When a substrate-free HfO2 film 3 cation layers thick, cut parallel to the (201) plane of the antipolar Pbca crystal (Miller indices referred to a 10.0 × 5.2 × 5.0 Å cell, clean surface) is calculated with one-shot HSE06 on r2SCAN+rVV10 orbitals and geometries (remark: not checked against measurements; the film left that phase as it relaxed, and what it became depends on the search), the surface excess energy per unit area relative to the parent crystal, averaged over both sides is 1.389 J/m^2 and the E − E(bulk monoclinic P21/c) is 1126.0 meV per cation.
We ran PBEsol on r2SCAN+rVV10 geometries on a free-standing ZrO2 slab (parent phase: tetragonal P42/nmc, orientation: (001), cation layers: 6) (indexing cell 3.6 Å × 3.6 Å × 5.2 Å, H2O uptake of 1 per 26 Å² per side) (remark: not checked against measurements; the film left that phase as it relaxed, and what it became depends on the search) and found that its surface excess energy per unit area relative to the parent crystal and gaseous H2O at 0 K, averaged over both sides is 0.228 J/m^2 and its E_form from bulk monoclinic P21/c and free molecular H2O at 0 K is 139.9 meV per cation.
We ran r2SCAN+rVV10 on a freestanding Hf0.5Zr0.5O2 membrane with (111) faces and 5 cation layers, derived from the polar oIII polymorph (Pca2_1) (polar c axis, layer-by-layer Hf/Zr ordering, 1 adsorbed HCl per face per 45 Å² surface unit cell) (remark: not checked against measurements; includes the effect of the field from its faces' net charge) and found that its surface excess energy per unit area relative to the parent crystal and gaseous HCl at 0 K, averaged over both sides is 0.960 J/m^2, its E_form from bulk monoclinic P21/c and free molecular HCl at 0 K is 310.5 meV per cation and its E_ads per HCl on the clean slab (negative if exothermic) is -1.991 eV.